Within PBEsol (partly with r2SCAN force constants) + T-matrix and Boltzmann transport, the Zn interstitial (Zn<sub>i</sub>) in wurtzite aluminum nitride (neutral defects, 1 × 10²⁰ cm⁻³, directionally averaged) (remark: the same calculation in r2SCAN missed its lab check) is found to have a suppression of the phonon thermal conductivity at 300 K of 67 % and an additional thermal resistivity at 300 K of 6.5 m K/kW.
Within HSE06 (partly with r2SCAN force constants) + T-matrix and Boltzmann transport, Si at the P position (Si<sub>P</sub>) in zinc-blende aluminum phosphide (N<sub>defect</sub> = 1e20 cm^-3, charge state -1, free-carrier scattering omitted) (remark: the same calculation in r2SCAN missed its lab check on dopants that give free carriers; the defect's scattering is probably a little low; the change in the bonds probably reaches beyond the atoms calculated) is found to have a suppression of the phonon thermal conductivity at 300 K of 14 % and an additional thermal resistivity at 300 K of 1.6 m K/kW.
Se at the O position (Se<sub>O</sub>) in wurtzite zinc oxide (neutral defects, 1 × 10²⁰ cm⁻³, directionally averaged) was studied in PBEsol (partly with r2SCAN force constants) + T-matrix and Boltzmann transport (remark: the same calculation in r2SCAN missed its lab check), where its suppression of the phonon thermal conductivity at 300 K equals 35 % and its additional thermal resistivity at 300 K equals 12 m K/kW.
Within PBEsol (partly with r2SCAN force constants) + T-matrix and Boltzmann transport, Er at the Si position (Er<sub>Si</sub>) in zinc-blende silicon carbide (N<sub>defect</sub> = 1e20 cm^-3, charge state -1, free-carrier scattering omitted) (remark: the same calculation in r2SCAN missed its lab check on dopants that give free carriers; the defect's scattering is probably a little low; from a small supercell, whose images affect the defect strongly) is found to have a suppression of the phonon thermal conductivity at 300 K of 68 % and an additional thermal resistivity at 300 K of 4.3 m K/kW.
Within HSE06 (partly with r2SCAN force constants) + T-matrix and Boltzmann transport, Er at the Si position (Er<sub>Si</sub>) in zinc-blende Ge<sub>0.5</sub>Si<sub>0.5</sub> (F-43m) (chemically ordered cell, 1E20 defects/cc, each of charge +1, Er relaxes away from the substitutional site, carrier scattering of phonons omitted) (remark: the same calculation in r2SCAN missed its lab check on dopants that give free carriers; rough, as its electronic state depends on the k-points; the real, disordered material conducts heat much less well) is found to have a suppression of the phonon thermal conductivity at 300 K of 80 % and an additional thermal resistivity at 300 K of 31 m K/kW.
Sr on Mg's site in MgO (Fm-3m) (neutral, 1e20 defects/cm³) was studied in HSE06 (partly with r2SCAN force constants) + T-matrix and Boltzmann transport (remark: the same calculation in r2SCAN missed its lab check), where its suppression of the phonon thermal conductivity at 300 K equals 27 % and its additional thermal resistivity at 300 K equals 6.9 m K/kW.
Within r2SCAN + T-matrix and Boltzmann transport, Mn at the Ga position (Mn<sub>Ga</sub>) in wurtzite gallium nitride (P6<sub>3</sub>mc) (charge q = 0, 2S = 4, n<sub>def</sub> = 1×10²⁰ cm⁻³, direction-averaged) (remark: this method missed its lab check; leaves out scattering by the defect's spin or reorientation) is found to have a suppression of the phonon thermal conductivity at 300 K of 47 % and an additional thermal resistivity at 300 K of 3.7 m K/kW.
The Fe interstitial (Fe<sub>i</sub>) in zinc-blende gallium arsenide (F-43m) (neutral defect with 2 unpaired electrons, concentration 1 × 10²⁰ cm⁻³) was studied in r2SCAN + T-matrix and Boltzmann transport (remark: this method missed its lab check; leaves out scattering by the defect's spin or reorientation), where its suppression of the phonon thermal conductivity at 300 K equals 35 % and its additional thermal resistivity at 300 K equals 13 m K/kW.
Within PBEsol (partly with r2SCAN force constants) + T-matrix and Boltzmann transport, In at the Al position (In<sub>Al</sub>) in alpha-alumina (neutral defects, 1 × 10²⁰ cm⁻³, directionally averaged) (remark: the same calculation in r2SCAN missed its lab check) is found to have a suppression of the phonon thermal conductivity at 300 K of 26 % and an additional thermal resistivity at 300 K of 9.4 m K/kW.
Be on Zn's site in ZnInGaO4 (R3m) (ordered model, neutral, 1e20 defects/cm³, averaged over directions) was studied in HSE06 (partly with r2SCAN force constants) + T-matrix and Boltzmann transport (remark: the same calculation in r2SCAN missed its lab check; the real, disordered material conducts heat much less well; probably a little high, from the phonon mesh), where its suppression of the phonon thermal conductivity at 300 K equals 9.6 % and its additional thermal resistivity at 300 K equals 4.2 m K/kW.
A substitutional Gd atom (Gd<sub>C</sub>) in diamond (carbon) (N<sub>defect</sub> = 1e20 cm^-3, charge state -1, free-carrier scattering omitted) was studied in r2SCAN + T-matrix and Boltzmann transport (remark: this method missed its lab check on dopants that give free carriers), where its suppression of the phonon thermal conductivity at 300 K equals 85 % and its additional thermal resistivity at 300 K equals 2.4 m K/kW.
A substitutional Hf atom (Hf<sub>Ge</sub>) in diamond-cubic germanium (Fd-3m) (q = 0, Hf displaced into an interstitial–vacancy-like geometry, n<sub>def</sub> = 1 × 10²⁰ cm⁻³) was studied in HSE06 (partly with r2SCAN force constants) + T-matrix and Boltzmann transport (remark: the same calculation in r2SCAN missed its lab check; rough, as its electronic state depends on the k-points), where its suppression of the phonon thermal conductivity at 300 K equals 73 % and its additional thermal resistivity at 300 K equals 42 m K/kW.